Computed values

Task: estimate the derived from HSE06, and from a hydrogen-like model (on r2SCAN's band mass), and from the study of a defect (r2SCAN, against HSE06's band edges) result for the Br_{S} defect in tetragonal BeCd3S4 (space group I-42m).
Answer: formation energy of ionised Br at the conduction-band bottom 1.35 eV